First-principles data

PtNiCu2Al6 in P3m1, (0001) biaxial strain, ε = +1% by EAM (force field) -> volume per atom 16.1 Å3/atom